Calculated properties

Calculations on Ag$_{5}$Au (Pmmm) with GAM yield a mean density of states in a window of roughly ±0.2 eV centred on E$_{F}$ of 0.273 states/eV per atom.
With PET-OMat-S (machine-learned potential), we obtain for As$_{6}$Ca$_{4}$NbTa (C2) an atomic volume of 29 Å³ per atom.
With HISS, we obtain for AuGaTe2 (I-42d) a CBM effective mass of 0.05 m_0.
With hybrid DFT (HSE06), we obtain for Nb$_{2}$NiV$_{3}$ (R-3m) (remark: without LO-TO splitting) a highest-frequency Γ mode without LO–TO splitting of 348 cm⁻¹.